First-principles data

compound	symmetry	theory	remark	computed band gap [eV]
AgNi2AsO6	R3	HSE	-	1.22
NiPS	P2₁3, no. 198	HSE	-	0.00
Cs4PbO4	P21/c	HSE	-	3.27
C₁₆H₁₆BrNO₄	Cc, no. 9	r²SCAN+rVV10	-	3.16
C₁₃H₁₀Ag₃As₂NO₅	P-1, no. 2	r²SCAN+rVV10	-	2.42
Nb₂PdSi₂ (niobium palladium silicide)	C2/m, no. 12	r²SCAN	-	0.00
Cs₂Sc₂HfS₆ (cesium scandium hafnium sulfide)	C2/m, no. 12	HSE	-	2.58
Fe-Rh-Ir-Ga compound FeRhIrGa	F-43m, no. 216	r²SCAN	-	0.00
Rb₃B₆O₁₀Br	R3m, no. 160	HSE	-	6.56
Rb₃CeY₂O₆ (rubidium cerium yttrium oxide)	C2/m, no. 12	HSE	-	2.44
C₁₀H₁₀F₆N₂O₄	P2₁/c, no. 14	r²SCAN+rVV10	-	4.78
CaAu₂SnS₄ (calcium gold tin sulfide)	I222, no. 23	HSE	-	1.90
AuPSe4	P-1	HSE	-	1.63
TmMo₂SbO₉	C2/c, no. 15	r²SCAN	4f levels left out	3.42
C₁₀H₁₀CdCl₂N₂	P2₁/c, no. 14	HSE	-	4.66
Eu₂Y₃S₆ (europium yttrium sulfide)	C2/m, no. 12	r²SCAN	-	0.00
BaLaPdSe₃ (barium lanthanum palladium selenide)	Cmcm, no. 63	HSE	-	0.00
BaNiRu2O8	C2/m	HSE	-	2.14
Cs₄BaP₆O₁₈	P31c, no. 159	HSE	-	6.99
Ag₃CoCl₂F₆	P-1, no. 2	HSE	-	1.20
Ba2MgMo4(P2O7)4	P1	r²SCAN+U	-	3.10
InMo₂O₇F	P2/c, no. 13	HSE	-	3.85
C₅H₈ClNO₃	P2₁2₁2₁, no. 19	r²SCAN+rVV10	-	4.79
HfSe (hafnium selenide)	P6₃/mmc, no. 194	HSE	-	0.00
Ca₂ScAlSe₅ (calcium scandium aluminum selenide)	Cmc2₁, no. 36	HSE	-	2.34
Rb₂PbF₄ (rubidium lead fluoride)	Pbam, no. 55	HSE	-	4.97
CsRbCu₂Se₂ (cesium rubidium copper selenide)	P2₁/m, no. 11	HSE	-	2.62
AgBrF₃	P1, no. 1	HSE	-	1.80
CeAgAsO	P4/nmm, no. 129	HSE	-	0.00
K2PuCl6	C2/m	r²SCAN+U	-	1.66
TlCuThSe₃ (thallium copper thorium selenide)	Cmcm, no. 63	HSE	-	2.26
Cu₂MnAlTe₄ (copper manganese aluminum telluride)	I-42m, no. 121	r²SCAN+rVV10	-	0.00